{"formula": "initially adsorbate-free Mo(110) slab with H added at an areal density of 14.3 nm⁻²", "case": "recoil ejection of MoH from the surface, 8.426 eV outward recoil normal to the surface applied to all of MoH including shared ligands, one trajectory, 10 Mo-Mo, 2 Mo-H, 2 H-Mo bonds to the surface, Mo 1.08 Å below the highest atom, A = 0.84 nm², T = 0 K, fragment tracked as kicked atoms plus retained ligands, lost pieces excluded", "xc": "r²SCAN molecular dynamics", "vertical rise of the escaping fragment at 13.99 fs [Å]": 0.56, "vertical rise of the escaping fragment at 27.19 fs [Å]": 1.03, "vertical rise of the escaping fragment at 42 fs [Å]": 1.50, "vertical rise of the escaping fragment at 60.69 fs [Å]": 2.04, "vertical rise of the escaping fragment at 80.46 fs [Å]": 2.50, "vertical rise of the escaping fragment at 109.06 fs [Å]": 3.03}
{"formula": "initially bare wurtzite ZnO(10-10), then modified (O replaced by 2 Cl: 4.5 per nm²)", "case": "recoil ejection of ZnCl from the surface, kick along the outward normal to the group ZnCl as a whole with ligands that it shared with its neighbours, which has 1 Zn-O, 2 Zn-Cl and 1 Cl-Zn bonds to the surface and whose Zn lies 1.23 Å below the highest atom, 1.34 nm² cell at 0 K, one trajectory after a recoil of 9.182 eV, the departing fragment being the kicked atoms with any ligands that hung on them, less any that have broken away", "xc": "r²SCAN molecular dynamics", "remark": "may be off, as the trajectory didn't conserve energy well", "vertical rise of the escaping fragment at 13.92 fs [Å]": 0.57, "vertical rise of the escaping fragment at 25.36 fs [Å]": 1.02, "vertical rise of the escaping fragment at 39.53 fs [Å]": 1.54, "vertical rise of the escaping fragment at 54.44 fs [Å]": 2.05, "vertical rise of the escaping fragment at 70.87 fs [Å]": 2.58, "vertical rise of the escaping fragment at 88.06 fs [Å]": 3.06}
{"formula": "(100) face of silicon, 2×1 reconstructed and covered with one hydrogen per dimer atom, after 3.4 hydrogen atoms per square nanometer are swapped for iodine", "case": "recoil ejection of SiI from the surface, kick along the outward normal to the group SiI as a whole, which has 3 Si-Si bonds to the surface and whose Si lies 2.27 Å below the highest atom, 1.18 nm² cell at 0 K, one trajectory after a recoil of 31.27 eV, the departing fragment being the kicked atoms with any ligands that hung on them, less any that have broken away", "xc": "r²SCAN molecular dynamics", "vertical rise of the escaping fragment at 62.62 fs [Å]": 3.55, "vertical rise of the escaping fragment at 72.15 fs [Å]": 4.04, "vertical rise of the escaping fragment at 140.83 fs [Å]": 4.54}
{"formula": "amorphous HfO2 with 6.7 OH per nm²", "case": "recoil ejection of Hf(OH) from the surface, kick along the outward normal to the group Hf(OH) as a whole, which has 5 Hf-O bonds to the surface and whose Hf lies 3.64 Å below the highest atom, 1.19 nm² cell at 0 K, one trajectory after a recoil of 21.96 eV, the departing fragment being the kicked atoms with any ligands that hung on them, less any that have broken away", "xc": "r²SCAN molecular dynamics", "remark": "may be off, as the trajectory didn't conserve energy well; a learned potential made the glass", "vertical rise of the escaping fragment at 11.8 fs [Å]": 0.54, "vertical rise of the escaping fragment at 23.8 fs [Å]": 1.05, "vertical rise of the escaping fragment at 35.8 fs [Å]": 1.52, "vertical rise of the escaping fragment at 50.8 fs [Å]": 2.03, "vertical rise of the escaping fragment at 65.8 fs [Å]": 2.50, "vertical rise of the escaping fragment at 83.31 fs [Å]": 3.02}
{"formula": "monolayer of MoS2, then modified (S replaced by 2 O: 2.9 per nm²)", "case": "recoil ejection of MoO from the surface, single trajectory, 9.188 eV kick to the whole MoO group along the outward normal (1 Mo-S and 3 Mo-O surface bonds, Mo 1.53 Å below the topmost atom), 1.40 nm² cell at 0 K, fragment taken as the kicked atoms with the ligands they carried, less any lost on the way", "xc": "r²SCAN molecular dynamics", "vertical rise of the escaping fragment at 14.53 fs [Å]": 0.56, "vertical rise of the escaping fragment at 29.45 fs [Å]": 1.06, "vertical rise of the escaping fragment at 46.9 fs [Å]": 1.55, "vertical rise of the escaping fragment at 67.9 fs [Å]": 2.05, "vertical rise of the escaping fragment at 91.9 fs [Å]": 2.55, "vertical rise of the escaping fragment at 118.9 fs [Å]": 3.05}
{"formula": "amorphous InGaZnO₄ bearing OH, reconstructed and then loaded with 1.7 HCl per square nanometre", "case": "recoil ejection of GaCl from the surface, single-trajectory MD, 9.045 eV recoil of the whole GaCl group along the outward surface normal, 3 Ga-O bonds to the surface, Ga 1.71 Å below the highest atom, 1.16 nm² cell, 0 K, departing fragment including ligands taken along by the kicked atoms and excluding any that broke off", "xc": "r²SCAN molecular dynamics", "remark": "may be off, as the trajectory didn't conserve energy well; a learned potential made the glass", "vertical rise of the escaping fragment at 181.3 fs [Å]": 3.50, "vertical rise of the escaping fragment at 238.68 fs [Å]": 4.00, "vertical rise of the escaping fragment at 339.18 fs [Å]": 4.51, "vertical rise of the escaping fragment at 442.68 fs [Å]": 5.00}
{"formula": "rearranged form of amorphous Al2O3 with F, then modified (O replaced by 2 F: 5.4 per nm²)", "case": "recoil ejection of AlF from the surface, one trajectory at a recoil energy of 13.33 eV, collective outward-normal kick to AlF including bridging ligands, 1 Al-O, 3 Al-F and 1 F-Al surface bonds, Al 2.14 Å below the highest atom, 1.11 nm² cell, 0 K, departing species defined as the kicked atoms and any ligands hanging on them, excluding any that split off", "xc": "r²SCAN molecular dynamics", "remark": "a learned potential made the glass", "vertical rise of the escaping fragment at 91.34 fs [Å]": 3.50, "vertical rise of the escaping fragment at 117.52 fs [Å]": 4.01, "vertical rise of the escaping fragment at 278.93 fs [Å]": 4.53}
{"formula": "AlN(0001) terminated by NH₂ on 75 % and NH₃ on 25 % of the top-layer Al atoms", "case": "recoil ejection of Al(NH3) from the surface, single-trajectory MD, 23.66 eV recoil of the whole Al(NH₃) group along the outward surface normal, 3 Al-N bonds to the surface, Al 2.54 Å below the highest atom, 1.00 nm² cell, 0 K, departing fragment including ligands taken along by the kicked atoms and excluding any that broke off", "xc": "r²SCAN molecular dynamics", "vertical rise of the escaping fragment at 5.31 fs [Å]": 0.53, "vertical rise of the escaping fragment at 10.67 fs [Å]": 1.04, "vertical rise of the escaping fragment at 15.98 fs [Å]": 1.50, "vertical rise of the escaping fragment at 22.75 fs [Å]": 2.04, "vertical rise of the escaping fragment at 30.12 fs [Å]": 2.56, "vertical rise of the escaping fragment at 37.37 fs [Å]": 3.06}